DFT results

Crystal  Symmetry  Functional  Result
La2Pt3AuAl4  P-4m2  r2SCAN meta-GGA  stiffness matrix element C11 162 GPa; stiffness matrix element C12 79.9 GPa; stiffness matrix element C13 110 GPa; stiffness matrix element C33 157 GPa; stiffness matrix element C44 38.9 GPa; stiffness matrix element C66 6.0 GPa
NiIrBi6  C2/m  r²SCAN+rVV10  plasma frequency 2.54 eV; Fermi velocity vF (rms) 3.89 ×10⁵ m/s; resistivity–mean free path product (ρλ) 32.3 ×10⁻¹⁶ Ω m²; lowest plasma frequency ωp 2.39 eV; maximum plasma energy ħω_p 2.63 eV; ρ × λ (best axis) 30.3 ×10⁻¹⁶ Ω m²
LiLaTiO4  P4/nmm  r2SCAN meta-GGA  electron effective mass for density of states calculations 2.5 m_0; conduction band effective density of states Nc at 300 K 1e+20 per cm³; energy separation to the next conduction band 0.00 eV; hole effective mass 5.7 m_0; effective hole mass for density of states calculations 12 m_0; effective valence band density of states (300 K) 1.1e+21 per cm³
K2SmP2S7  C2  r²SCAN+rVV10  formation energy per atom -1.21 eV per atom
CrNiRuAl  F-43m  r2SCAN meta-GGA  mean atomic volume 12.6 A^3/atom
Rb2Cu2GeCl6  C2/m  r²SCAN+rVV10  principal component of the electric field gradient at the rubidium site -0.83 ×10²¹ V/m²; Rb-site field-gradient asymmetry parameter 0.65; unsigned quadrupole coupling constant (QCC) of Rb 2.68 MHz; highest nuclear quadrupole resonance frequency of rubidium 1.43 MHz; principal component of the electric field gradient at the copper site 11.2 ×10²¹ V/m²; Cu-site field-gradient asymmetry parameter 0.00
Sr3Fe2IrO9  C2/m  r²SCAN+U  Bader volume averaged over Sr sites 15.6 Å³; Bader volume averaged over Fe sites 7.3 Å³; Bader volume averaged over Ir sites 10.3 Å³; Bader volume averaged over O sites 12.3 Å³
YPd6Sb4  P-6m2  r2SCAN meta-GGA  nearest-neighbour bond length d(Pd–Sb) 2.60 Å; nearest-neighbour bond length d(Y–Sb) 3.25 Å
IrI3 (iridium(III) iodide)  C2/m  r²SCAN+rVV10 shifted to the HSE06 gap  calculated onset–gap separation (E_onset − E_gap) 0.15 eV; photon energy hν at the 10 per micron onset of direct absorption 2.68 eV; direct-transition absorption coefficient α(589 nm) 0.00 per μm; photovoltaic efficiency limit of a 0.5 μm film from direct optical transitions 13.7 %
C30H18N10PtS6  P-1  r²SCAN+rVV10  average Bader charge of Pt 0.54 e; average Bader charge of C 0.26 e; average Bader charge of N -1.30 e; average Bader charge of H 0.15 e; average Bader charge of S 0.31 e
YNb(PO4)2(SO4)  Cc  r2SCAN meta-GGA  n(Y 4d) per atom summed over filled states 1.1; centroid of the occupied Y 4d PDOS (E_VBM = 0) -3.80 eV; n(Nb 4d) per atom summed over filled states 2.5; centroid of the occupied Nb 4d PDOS (E_VBM = 0) -4.93 eV; n(P 3p) per atom summed over filled states 1.0; centroid of the occupied P 3p PDOS (E_VBM = 0) -5.04 eV
Fe4Co  I4/mmm  r2SCAN meta-GGA  imaginary part of the interband dielectric function at 0.5 eV 18; imaginary part of the interband dielectric function at 0.75 eV 19; imaginary part of the interband dielectric function at 1 eV 24; imaginary part of the interband dielectric function at 1.25 eV 22; imaginary part of the interband dielectric function at 1.5 eV 20; imaginary part of the interband dielectric function at 2 eV 19
AuInS2  Pccm  r²SCAN+rVV10  G 15.9 GPa; elastic modulus (E) 40.6 GPa; Poisson coefficient 0.27; theoretical density 6.56 g/cm³; B 24.4 GPa; universal anisotropy index A^U 2.6
Ag2Au2Zn  C2/c  r2SCAN meta-GGA  CIELAB lightness 94; a* value -2; b* value 10; C*ab 10
CeZnN2  R-3m  r2SCAN meta-GGA  nearest-neighbour bond length d(Zn–N) 1.81 Å; nearest-neighbour bond length d(Ce–N) 2.38 Å
La2Pd6SiB  R-3m  r2SCAN meta-GGA  La-5d N(EF) per eV per La atom 0.78; La-4f N(EF) per eV per La atom 0.090; Pd-4d N(EF) per eV per Pd atom 0.41; Si-3p N(EF) per eV per Si atom 1.44; B-2p N(EF) per eV per B atom 0.42